[r²SCAN+rVV10] K3Ag3Bi2 (space group R-3m): crystallographic density D_x = 5.75 g/cm^3, energy above the convex hull of competing phases = 6 meV atom⁻¹, cohesive energy = 2.48 eV/atom
[r²SCAN] Hf4NS (space group P-6m2): crystallographic density D_x = 12.16 g/cm^3, energy above the convex hull of competing phases = 114 meV atom⁻¹, cohesive energy = 6.68 eV/atom, density of states at the Fermi energy = 0.47 per eV per atom
[r²SCAN+rVV10] K3WP3 (space group Cmce): crystallographic density D_x = 3.18 g/cm^3, energy above the convex hull of competing phases = 107 meV atom⁻¹, cohesive energy = 3.54 eV/atom, density of states at the Fermi energy = 0.18 per eV per atom
[PBE] LaCu2 (space group P6/mmm): crystallographic density D_x = 7.02 g/cm^3, energy above the convex hull of competing phases = -51 meV atom⁻¹, cohesive energy = 3.98 eV/atom, density of states at the Fermi energy = 0.63 per eV per atom